{"formula": "MoSi2-type Ti2Zn", "xc": "DFT-r2SCAN", "electron-phonon resistivity at 300 K [uOhm cm]": 45.7}
{"formula": "sodium lead sulfide (NaPb4S5)", "sg": "I4/m, No. 87", "case": "(110)-oriented surface", "xc": "r2SCAN+rVV10", "workfunction [eV]": 4.73}